First-principles data

DFT-PBEsol predicts that orthorhombic Fe<sub>4</sub>Ni [Fmmm] has a lattice constant a of 2.838 Å, a lattice constant b of 3.904 Å, a lattice constant c of 19.56 Å, a density of 8.647 g/cm³, a mean distance to the nearest neighbour of 2.410 Å and a mean distance from Fe to its 8 nearest neighbours of 2.416 Å.
DFT-PBEsol predicts that cubic ordered Al<sub>0.25</sub>Ga<sub>0.75</sub>P [P-43m] has a highest zone-centre vibration of the computed cell of 430.1 cm⁻¹ and an energy of mixing from GaP and AlP in the F-43m structure of 3.178 meV/atom.
MACE-MPA-0 (machine-learned potential) predicts that Sr substituting for Th in ThCu2Si2 [I4/mmm] (1 in 5) has a substitution energy of 1.10 eV.
DFT (LDA) gives a (10-10)-oriented surface of hexagonal diamond Si (H-terminated 6.7 Å slab) an electron affinity of 3.61 eV.
DFT-PBEsol predicts that a (10-10)-oriented surface of InN (thickness t = 9.2 Å) has an ionization potential of 5.18 eV.
DFT-PBEsol gives a neutral germanium vacancy defect (v<sub>Ge</sub>) in monoclinic ordered Si<sub>1.5</sub>Ge<sub>0.5</sub>C [P2<sub>1</sub>] (relative to the pure elements, supercell of 24 atoms) a formation energy of 0.88 eV.
DFT-r2SCAN predicts that Ga substituting for In in Au3In [Pmmn] (25% Ga) (remark: doubtful) has a density of states within about 0.4 eV of the Fermi level of 0.309 states/eV per atom.
DFT-PBE predicts that a copper dopant on a nickel site (Cu<sub>Ni</sub>) (site 1 of 2) in tetragonal PtNi<sub>3</sub>Al<sub>4</sub> [P4/mmm] (1 of 12 replaced) has a density of states within about 0.4 eV of the Fermi level of 0.384 states/eV per atom.
DFT (LDA) predicts that orthorhombic TiNbSi<sub>4</sub> [F222] has a density of states within about 0.4 eV of the Fermi level of 0.275 states/eV per atom.
DFT-PBEsol predicts that a (11-20)-oriented surface of rhombohedral CoAl [R-3m] (thickness t = 8.0 Å) has a mean distance to the nearest neighbour of 2.419 Å, a distance between the film's outermost nuclei of 6.905 Å and a shortest distance between two atoms of 2.325 Å.
SevenNet-l3i5 (machine-learned potential) predicts that the (0001) surface of GaAlO3 [R-3] (17.7 Å film) has a surface energy of 0.87 J/m2.
DFT-PBE gives a (100)-oriented surface of orthorhombic TiMoCo<sub>2</sub>Si<sub>2</sub> [Pmn2<sub>1</sub>] (thickness t = 3.6 Å) a work function of 4.55 eV.